Computed values

Q: What does HSE06 (partly with r²SCAN force constants) + T-matrix and Boltzmann transport give for Pd at the Si position in beta-silicon carbide (charge state +2, free-carrier scattering neglected, defect concentration 1 × 10²⁰ cm⁻³) (remark: the same calculation in r2SCAN missed its lab check on dopants that give free carriers; the defect's scattering is probably a little low; from a small supercell, whose images affect the defect strongly)?
A: The mean phonon-defect scattering rate (2 THz) is 0.96 ns⁻¹, the mean phonon-defect scattering rate (3 THz) is 12 ns⁻¹, the mean phonon-defect scattering rate (4 THz) is 370 ns⁻¹, the mean phonon-defect scattering rate (6 THz) is 77 ns⁻¹, the mean phonon-defect scattering rate (8 THz) is 78 ns⁻¹ and the mean phonon-defect scattering rate (12 THz) is 93 ns⁻¹.

Q: What does r²SCAN+rVV10 give for monoclinic (P21/c) ZrO2 with Sr on 3.12% of the cation sites and compensating vacancies on 1.56% of the O sites (clamped to the polar phase's (001) plane at +3% biaxial strain, in its own lowest orientation, one quasi-random Zr31SrO63 cell) (remark: not checked against measurements)?
A: The mean static permittivity (at fixed strain) is 20.2, the static permittivity normal to the film (at fixed strain, with its long axis in the film's plane and its twofold axis in the film's plane) is 22.1, the mean optical permittivity is 4.80, the lowest principal static permittivity (at fixed strain) is 17.2, the middle principal static permittivity (at fixed strain) is 21.3 and the highest principal static permittivity (at fixed strain) is 22.2.